According to DFT (PBE), delta-HAlO2 (Pmn2_1) has an energy relative to the Pa-3 structure of -146.7 meV/atom.
At the DFT-LDA level, fluorite IrO2 (Fm-3m) (remark: doubtful: it includes the strain energy of another functional's geometry) shows an energy relative to the Pa-3 structure of 368.6 meV/atom.
At the DFT (r2SCAN) level, rock-salt gallium(III) phosphide (remark: doubtful: it includes the strain energy of another functional's geometry) shows an energy relative to the Pa-3 structure of 311.6 meV/atom.
At the DFT-LDA level, manganese ditelluride (P6_3/mmc) (remark: doubtful) shows an energy relative to the Pa-3 structure of 34.41 meV/atom.
According to MACE-MPA-0 (machine-learned potential), columbite-type stannic oxide has an energy relative to the Pa-3 structure of -85.59 meV/atom.
According to DFT-LDA, wurtzite aluminum arsenide (P6_3mc) (remark: doubtful: it includes the strain energy of another functional's geometry) has an energy relative to the Pa-3 structure of -120.3 meV/atom.
According to rSCAN, platinum dibismuthide (P-3m1) (starting from the C2/m structure) (remark: doubtful: it includes the strain energy of another functional's geometry) has an energy relative to the Pa-3 structure of 32.99 meV/atom.
According to MACE-MPA-0 (machine-learned potential), ruthenium oxide (P4_2/mnm) has an energy relative to the Pa-3 structure of -113.5 meV/atom.
At the DFT (r2SCAN) level, rutile magnesium fluoride (remark: doubtful: it includes the strain energy of another functional's geometry) shows an energy relative to the Pa-3 structure of -58.55 meV/atom.
According to DFT (PBEsol), cubic HfO2 (Fm-3m) has an energy relative to the Pa-3 structure of -91.10 meV/atom.
According to MS2, zinc-blende cuprous bromide has an energy relative to the Pa-3 structure of -21.24 meV/atom.